DFT results

compound; case; method; remark; desorption energy of the volatile product [eV]
hydroxylated (101) surface of α-cristobalite SiO2, 4.9 OH nm⁻², all single silanols; "reaction O-Co(C5H5)* + HCOOH → O-Co(O2CH)* + CpH (co-reactant's ligand exchange; following O-H* + CoCp2 → O-Co(C5H5)* + CpH; the grafted Co is bonded to one O and one OH of the surface), 1.63 nm² cell"; ωB97M-V//r2SCAN+rVV10; "not checked against measurements; the reference surface isn't in its lowest form"; 0.13